| Compound | Symmetry | System | Theory | Integrated spin density summed over all C sites [electrons] | Integrated spin density summed over all F sites [electrons] | Integrated spin density summed over all P sites [electrons] | Integrated spin density summed over all Si sites [electrons] |
|---|---|---|---|---|---|---|---|
| 4H-SiC | P63mc, no. 186 | F–P defect pair (FC–PSi), 4H host, Si-sublattice h site and C-sublattice k site, +1 charge state, spin-1/2, near-C1 symmetry | HSE06 | 0.21 | 0.07 | 0.08 | 0.63 |